Computed values

Task: estimate the PET-OMAD-S (machine-learned potential) result for Ga$_{2}$NbTa$_{3}$ (Amm2).
Answer: cell volume per atom 16.8 Å³ per atom